Computed values

formula; symmetry; system; functional; remark; ⁷³Ge principal hyperfine coupling constant of smallest magnitude [MHz]; germanium-73 hyperfine tensor eigenvalue with the middle absolute value [MHz]; ⁷³Ge A-tensor eigenvalue of largest magnitude [MHz]
diamond-cubic Ge; -; (In_Ge + N_Ge) complex, at the measured lattice, charge -1, spin 1/2, about C3v symmetry, nucleus: Ge with 4 Ge at 2.44 to 2.50 Å, 2.5 Å from the atom with the most spin, mean of 6 alike; HSE06; "the cell is far too small for this state; sensitive to the k-mesh; rough, as it's sensitive to the k-mesh; the isotropic part lacks core polarization"; -13.8; -14.5; -16.2
zinc-blende Si0.5Ge0.5; F-43m, #216; (F_i + O_i) complex, an ordered alloy, charge 0, spin 1/2, about Cs symmetry, nucleus: Ge with 3 Si at 2.38 to 2.40 Å and 1 O at 2.61 Å, with the most spin; HSE06; "this charge is never the stable one; sensitive to the k-mesh; the isotropic part lacks core polarization"; -51.5; -52.5; -113
rutile GeO2; P42/mnm, #136; (As_Ge + H_i) complex, charge +1, spin 1/2, about C1 symmetry, nucleus: Ge with 6 O at 1.85 to 1.91 Å, 3.41 Å from the atom with the most spin; HSE06; "this charge is never the stable one; the isotropic part lacks core polarization"; -15.0; -15.0; -16.1